Simulation summary

With r2SCAN+rVV10, we obtain for a 4-cation-layer (10-10) free-standing slab of La2O3 in the hexagonal P-3m1 phase (indices based on a 3.9 × 3.9 × 6.1 Å unit cell, 2×1 supercell, coverage of 2 H2O per 48 Å² on each side) (remark: not checked against measurements; sensitive to the arrangement of H) a magnitude of the difference between its faces' vacuum levels of 0.23 eV.
With r2SCAN on r2SCAN+rVV10 geometries, we obtain for an unsupported orthorhombic TiO2(110) film (α-PbO2 type, Pbcn, 4 cation layers) (H2O adsorbed on both surfaces at 2 per 35 Å² each, indexed to lattice parameters 4.5, 5.5 and 4.9 Å) (remark: not checked against measurements; sensitive to the arrangement of H) a magnitude of the difference between its faces' vacuum levels of 0.01 eV.